[r2SCAN+rVV10] cubic CdSe(110) deposited on P-AuBr(001): work of separation = 0.205 J/m², shortest distance across = 3.34 Å, interface dipole = 0.304 eV
[r2SCAN+rVV10] cubic V₃Sn(100) deposited on hexagonal AlN(101̄0) (remark: this method failed a lab check: work of separation): work of separation = 2.71 J/m²
[r2SCAN+rVV10] R-3m CdCl2(0001) on P-3c1 Mg4Nb2O9(0001): work of separation = 0.334 J/m², shortest distance across = 2.69 Å, interface dipole = 0.108 eV
[r2SCAN+rVV10] tetragonal MgF₂(110) deposited on cubic Mg₂Sn(110), coincidence cell 2: work of separation = 0.856 J/m², shortest distance across = 2.20 Å, interface dipole = -0.528 eV
[r2SCAN+rVV10] trigonal MgBe₂N₂(101̄1) deposited on rhombohedral InGaZnO₄(112̄0): work of separation = 1.44 J/m², shortest distance across = 1.63 Å, interface dipole = -0.676 eV
[r2SCAN+rVV10] orthorhombic CuSe₂(010) deposited on rhombohedral Al₂O₃(011̄2) (remark: this method failed a lab check: work of separation): work of separation = 0.434 J/m²
[r2SCAN+rVV10] ζ-Fe2N-type W₂C(101) deposited on hexagonal Li₃P(0001) (remark: this method failed a lab check: work of separation): work of separation = 2.16 J/m²
[r2SCAN+rVV10] δ-TaNi₃(010) deposited on cubic BAs(100), coincidence cell 2 (remark: this method failed a lab check: work of separation): work of separation = 3.49 J/m²
[r2SCAN+rVV10] hexagonal LaGa₂(101̄1) deposited on cubic NaF(100) (remark: this method failed a lab check: work of separation): work of separation = 0.396 J/m²
[r2SCAN+rVV10] hexagonal YSi₂(101̄0) deposited on tetragonal InGaP₂(001) [zincblende (100)] (remark: this method failed a lab check: work of separation): work of separation = 1.68 J/m²
[r2SCAN+rVV10] Fd-3m Si(110) on Pm-3m LaAlO3(110), fit 2: work of separation = 1.70 J/m², shortest distance across = 1.70 Å, interface dipole = 2.29 eV
[r2SCAN+rVV10] Ru(0001)/rock salt-structured ZrC(001) stack: work of separation = 3.42 J/m², work of adhesion (at most twice the metal's surface energy) = 3.42 J/m², contact angle = 86.9 degrees, spacing = 1.56 Å
[r2SCAN+rVV10] cubic KCl(100) deposited on sodalite-type Ca₄Al₆O₁₃(100): work of separation = 0.626 J/m², shortest distance across = 2.40 Å, interface dipole = -0.255 eV
[r2SCAN+rVV10] cubic RuAl(100) deposited on cubic GaN(110), coincidence cell 2 (remark: this method failed a lab check: work of separation): work of separation = 3.47 J/m²
[r2SCAN+rVV10] B1 MgO(100) deposited on tetragonal InGaP₂(001) [zincblende (100)], coincidence cell 2: work of separation = 0.772 J/m², shortest distance across = 1.99 Å, interface dipole = -1.80 eV
[r2SCAN+rVV10] cubic ZnS(110) deposited on tetragonal BAsO₄(100): work of separation = 0.311 J/m², shortest distance across = 2.02 Å, interface dipole = -0.586 eV
[r2SCAN+rVV10] W(110)/orthorhombic perovskite-structured LaScO₃(001) stack (remark: this method failed a lab check: a work of adhesion's change between two substrates): work of separation = 2.01 J/m², work of adhesion (at most twice the metal's surface energy) = 2.01 J/m², contact angle = 119 degrees
[r2SCAN+rVV10] P63/mmc TaS2(0001) on Fm-3m PtIn2(111): work of separation = 1.07 J/m², shortest distance across = 2.56 Å, contact potential = 1.91 eV
[r2SCAN+rVV10] hexagonal PbI₂(0001) [4H polytype] deposited on rhombohedral RbDyO₂(0001): work of separation = 0.194 J/m², shortest distance across = 3.67 Å, interface dipole = 2.03 eV
[r2SCAN+rVV10] orthorhombic Cu₃Sn(100) deposited on cubic BAs(110) (remark: this method failed a lab check: work of separation): work of separation = 1.62 J/m²
[r2SCAN+rVV10] P-62m TaN(10-11) on Pmc21 AlGaN2(100) [wurtzite (11-20)] (remark: this method failed a lab check: work of separation): work of separation = 2.39 J/m²
[r2SCAN+rVV10] cubic CoSi₂(110) deposited on hexagonal AlN(112̄0) (remark: this method failed a lab check: work of separation): work of separation = 2.38 J/m²
[r2SCAN+rVV10] Fm-3m MgO(100) on F-43m BAs(100): work of separation = 1.10 J/m², shortest distance across = 1.53 Å, interface dipole = -2.70 eV
[r2SCAN+rVV10] TiO₂(112) [I4₁/amd] deposited on anosovite-type Ta₃N₅(110), coincidence cell 3: work of separation = 1.18 J/m², shortest distance across = 1.90 Å, interface dipole = 0.765 eV
[r2SCAN+rVV10] cubic KBr(110) deposited on wurtz-stannite AgCd₂GaS₄(100): work of separation = 0.338 J/m², shortest distance across = 2.82 Å, interface dipole = -1.55 eV
[r2SCAN+rVV10] cubic CdF₂(111) deposited on monoclinic LuNbO₄(221̄): work of separation = 1.93 J/m², shortest distance across = 2.18 Å, interface dipole = -0.607 eV
[r2SCAN+rVV10] cubic YbHg(110) deposited on orthorhombic RuSb₂(110) (remark: this method failed a lab check: work of separation): work of separation = 1.64 J/m²
[r2SCAN+rVV10] rhombohedral MoS₂(0001) deposited on tetragonal AgYTe₂(100): work of separation = 0.190 J/m², shortest distance across = 3.52 Å, interface dipole = 0.177 eV
[r2SCAN+rVV10] monoclinic ScTaO₄(110) deposited on orthorhombic Y₃TaO₇(100): work of separation = 1.78 J/m², shortest distance across = 1.92 Å, interface dipole = 1.35 eV
[r2SCAN+rVV10] β-TeO₃(011̄2) deposited on rhombohedral Ga₂O₃(101̄1), coincidence cell 4: work of separation = 2.34 J/m², shortest distance across = 1.80 Å, interface dipole = 0.632 eV
[r2SCAN+rVV10] cubic BaF₂(110) deposited on monoclinic ScTaO₄(110): work of separation = 0.666 J/m², shortest distance across = 2.05 Å, interface dipole = -1.80 eV
[r2SCAN+rVV10] P-3m1 MgCl2(0001) on P-4m2 Si3Ge(112) [diamond structure (110)]: work of separation = 0.166 J/m², shortest distance across = 3.51 Å, interface dipole = -0.157 eV